Computed values

Calculations on an O atom (bonded to 2 In and 1 Ga; 2.46 Å from the defect) at interstitial H (charge +1; as a hydroxyl; nearest metals Zn at 2.4 Å, Ga at 2.5 Å, In at 2.8 Å, In at 2.9 Å and Zn at 2.9 Å) in amorphous InGaZnO4 with HSE06 on r2SCAN geometries (remark: such values missed their lab check; a learned potential made the glass; includes a lasting rearrangement of the glass; the sign means little, as η is near 1) yield a nuclear quadrupole coupling constant C_Q of ¹⁷O of -5.24 MHz.